Q: What does r2SCAN+rVV10 give for the reaction O-InMe2* + O3 → O-InMe(CH2-OOOH)* (oxidant's insertion; following O-H* + InMe3 → O-InMe2* + CH4; the grafted In is bonded to one O and one OH of the surface) on OH-terminated α-cristobalite SiO$_{2}$(101), 4.9 single SiOH/nm² (1.63 nm² cell) (remark: not checked against measurements; an electron probably moves on adsorption; the surface has already gained unpaired spins)?
A: The precursor-state adsorption energy before reaction (negative = bound) is -0.82 eV.

Task: estimate the HSE06-D3(BJ)//r2SCAN+rVV10 result for the reaction O-H* + SiMe3(NMe2) → O-SiMe3* + HNMe2 (first ligand exchange) on Ge(100)-(2×1), with one OH and one H on each dimer, and every OH on the same side of the row (1.28 nm² cell) (remark: not checked against measurements).
Answer: precursor-state adsorption energy before reaction (negative = bound) -0.86 eV, ΔE$_{rxn}$ from the separated reactants to the separated products -0.98 eV, reaction energy from separated reactants to adsorbed products, before desorption -1.34 eV and energy cost of desorbing the gaseous product from the surface 0.35 eV

Q: What does HSE06-D3(BJ)//r2SCAN+rVV10 give for the reaction O-H* + BCl3 → O-BCl2* + HCl (first ligand exchange) on Si(100)-2×1 surface with one OH and one H per dimer and all OH groups aligned on one side of the row (1.18 nm² cell) (remark: not checked against measurements)?
A: The energy of adsorption of the unreacted species (exothermic taken as negative) is -1.12 eV, the ΔE$_{rxn}$ (separated reactants → separated products) is -0.73 eV, the reaction energy from isolated reactants to adsorbed products (before desorption) is -0.95 eV and the ΔE for desorption of the volatile product is 0.22 eV.

Task: estimate the rev-vdW-DF2//r2SCAN+rVV10 result for the reaction SiH2Cl2(g) + H* → SiH2Cl* + HCl(g) (exchange with a surface group; the two bonds swap partners) at a surface C atom at a step's edge on bilayer-stepped 4H-SiC(0001):H surface (2.62 nm² cell) (remark: not checked against measurements).
Answer: precursor-state adsorption energy before reaction (negative = bound) -0.31 eV, ΔE$_{rxn}$ from the separated reactants to the separated products 1.13 eV, reaction energy from separated reactants to adsorbed products, before desorption 0.96 eV and energy cost of desorbing the gaseous product from the surface 0.18 eV

Q: What does RPBE//r2SCAN+rVV10 give for the reaction N-H* + B2H6 → N-B2H5* + H2 (first ligand exchange) on β-Si$_{3}$N$_{4}$(0001) bearing 6.0 NH$_{2}$ groups and 6.0 NH groups per nm² (1.50 nm² cell) (remark: not checked against measurements)?
A: The precursor-state adsorption energy before reaction (negative = bound) is 0.11 eV and the reaction energy at the most stable site found, from separated reactants to separated products is -0.62 eV.

Task: estimate the rev-vdW-DF2//r2SCAN+rVV10 result for the ligand transfer F* + Sn(acac)2 → acac* + SnF(acac), which hands acac to a top Al atom (originally bonded to 2 O and 2 F) on amorphous Al2O3 with 7.2 F per nm² (1.11 nm² cell) (remark: not checked against measurements; one patch of a glass that a learned potential made; the surface is metastable, as it has a lower form).
Answer: adsorption energy of the unreacted molecule (negative = exothermic) -1.95 eV, ΔE$_{rxn}$ (separated reactants → separated products) -0.71 eV, reaction energy from the separated reactants to the adsorbed products, before desorption -1.97 eV, desorption energy of the gaseous reaction product 1.26 eV and reaction energy with the surface in its lowest-energy configuration found, separated reactants to separated products -0.86 eV

Q: What does rev-vdW-DF2//r2SCAN+rVV10 give for the etch step CH3F(g) → CH3 (on 1 O) + F (on 1 Ti) (CH3F breaking its C-F bond) on bare TiO$_{2}$ anatase (101) (1.16 nm² cell) (remark: not checked against measurements)?
A: The adsorption energy of the unreacted molecule (negative = exothermic) is -0.51 eV and the reaction energy ΔE$_{r}$ from the isolated reactants to the product is -1.14 eV.

Task: estimate the HSE06-D3(BJ)//r2SCAN+rVV10 with a ωB97M-V cluster correction result for the etch step (*Ge)(*Si)SiCl2 + HCl(g) → (*Si)SiCl3 + *GeH (HCl breaking the Si-Ge back bond; once the site has reacted with 1 Cl2) on Si$_{0.5}$Ge$_{0.5}$(100)-2×1 capped with one Cl per dimer atom (1.22 nm² cell) (remark: not checked against measurements; includes the strain of a crowded layer; one random arrangement of the alloy).
Answer: adsorption energy of the unreacted molecule (negative = exothermic) -0.18 eV